Calculated properties

Within r2SCAN, PdFe$_3$N (No. 221) is found to have a magnetic moment of 1.8 μB/atom.

K$_3$O$_2$I (No. 123) was studied in r²SCAN+rVV10, where its magnetic moment equals 0.0 μB/atom.

Within r2SCAN, Na3MgP (P-3m1) is found to have a magnetic moment of 0.0 μB/atom.

Within HSE06, InScS$_2$ (No. 194) is found to have a magnetic moment of 0.0 μB/atom.

Within r²SCAN+U, Nb$_4$Cu$_2$O$_{11}$ (No. 9) is found to have a magnetic moment of 0.0 μB/atom.

Within PBEsol, Sr4Pt6O19 (I23) is found to have a magnetic moment of 0.0 μB/atom.

PtLuN (No. 216) was studied in r²SCAN+rVV10, where its magnetic moment equals 0.0 μB/atom.

Within r²SCAN+rVV10, RuAlSbS$_2$ (No. 29) is found to have a magnetic moment of 0.0 μB/atom.

Rh$_3$Ga$_3$InAu$_7$O$_{14}$ (No. 173) was studied in r2SCAN, where its magnetic moment equals 0.0 μB/atom.

Within r²SCAN+rVV10, Gd2RhIrB4 (P21/m) (remark: the magnetic order is undecided) is found to have a magnetic moment of 1.8 μB/atom.

Within r2SCAN, CaLiSb (No. 62) is found to have a magnetic moment of 0.0 μB/atom.

Within HSE06, BaZnHBO$_3$ (No. 174) is found to have a magnetic moment of 0.0 μB/atom.

Within r2SCAN, Mn$_5$N$_3$ (No. 139) is found to have a magnetic moment of 0.0 μB/atom.

RbCuTe2Se2 (P212121) was studied in r2SCAN, where its magnetic moment equals 0.0 μB/atom.

PtPd$_3$Cs$_2$Se$_6$ (No. 166) was studied in r2SCAN, where its magnetic moment equals 0.0 μB/atom.

BeLi$_3$C$_2$ (No. 8) was studied in vdW-DF-cx, where its magnetic moment equals 0.0 μB/atom.